DFT results

Calculations on a rock-salt lead sulfide(001) slab (11.8 Å film) with DFT (PBEsol) yield an average nearest-neighbor distance of 2.720 angstrom, a slab thickness between the outermost nuclei of 8.748 angstrom and a shortest nearest-neighbor distance of 2.713 angstrom.
With r2SCAN meta-GGA, we obtain for a SnSiO4(010) slab (Cmmm, orthorhombic) (12.9 Å film) an average nearest-neighbor distance of 1.844 angstrom, a slab thickness between the outermost nuclei of 12.10 angstrom and a shortest nearest-neighbor distance of 1.740 angstrom.
With DFT (PBE), we obtain for the (11-20) surface of NiAs-type CrSb (P63/mmc) (4.0 Å film) an average nearest-neighbor distance of 2.706 angstrom, a slab thickness between the outermost nuclei of 2.918 angstrom and a shortest nearest-neighbor distance of 2.706 angstrom.
With DFT (PBEsol), we obtain for the (110) surface of SnSeS (Imma) (5.3 Å film) an average nearest-neighbor distance of 2.519 angstrom, a slab thickness between the outermost nuclei of 3.192 angstrom and a shortest nearest-neighbor distance of 2.465 angstrom.
With DFT (PBE), we obtain for the (010) surface of Al2GaP2As (Imm2) (3.9 Å film) an average nearest-neighbor distance of 2.329 angstrom, a slab thickness between the outermost nuclei of 3.186 angstrom and a shortest nearest-neighbor distance of 2.297 angstrom.
With DFT (PBEsol), we obtain for the (11-20) surface of δ-AuSn (P63/mmc) (6.5 Å film) an average nearest-neighbor distance of 2.802 angstrom and a slab thickness between the outermost nuclei of 4.346 angstrom.
With DFT (PBE), we obtain for a Ni2SiGe(010) slab (Pmc2_1, orthorhombic) (17.3 Å film) an average nearest-neighbor distance of 2.309 angstrom, a slab thickness between the outermost nuclei of 15.83 angstrom and a shortest nearest-neighbor distance of 2.229 angstrom.
With rev-vdW-DF2, we obtain for a sheet of HfTaTe4 (P2/m) (3 layers) an average nearest-neighbor distance of 2.826 angstrom, a thickness t measured between outermost atomic centres of 17.12 angstrom and an average interlayer spacing of 6.739 angstrom.
With DFT (PBEsol), we obtain for a 6R-calcium disilicide(11-20) slab (R-3m, rhombohedral) (7.7 Å film) an average nearest-neighbor distance of 2.508 angstrom, a slab thickness between the outermost nuclei of 6.297 angstrom and a shortest nearest-neighbor distance of 2.275 angstrom.
With r2SCAN meta-GGA, we obtain for an Al3Ga2P5(010) slab (Cm, monoclinic) (5.8 Å film) an average nearest-neighbor distance of 2.333 angstrom, a slab thickness between the outermost nuclei of 4.250 angstrom and a shortest nearest-neighbor distance of 2.311 angstrom.
With DFT (PBE), we obtain for a NbTaSc2O8(010) slab (Cmmm, orthorhombic) (10.4 Å film) an average nearest-neighbor distance of 1.984 angstrom, a slab thickness between the outermost nuclei of 9.491 angstrom and a shortest nearest-neighbor distance of 1.865 angstrom.
With PBE+D3(BJ), we obtain for a 2D sheet of SnHfS4 (C2/m, monoclinic) (1 layer) an average nearest-neighbor distance of 2.551 angstrom, a thickness t measured between outermost atomic centres of 2.945 angstrom, a unit cell dimension a of 3.628 angstrom and a b-axis lattice constant of 6.360 angstrom.